Simulation summary

BaMg3TiN4 (Cm), Al on the Mg site, 2a (0.65, 0, 0.83) by r2SCAN with HSE06 band edges (remark: further charges may be stable) -> (0/+1) level relative to the valence band maximum 3.02 eV, (0/+1) level's depth below the conduction band minimum 0.31 eV
NdBi2O4I (P4/mmm), interstitial H by HSE06 (remark: 4f levels left out) -> (0/+1) level relative to the valence band maximum 2.04 eV, (0/+1) level's depth below the conduction band minimum 0.00 eV
Au3ScO6 (P-1), vacancy on the Sc sublattice by HSE06 (remark: further charges may be stable) -> (-3/-2) level relative to the valence band maximum 1.42 eV, (-3/-2) level's depth below the conduction band minimum 1.11 eV
InAsSe3 (C2/m), interstitial H by DD-RSH-CAM -> (-1/+1) level relative to the valence band maximum 0.91 eV, (-1/+1) level's depth below the conduction band minimum 0.30 eV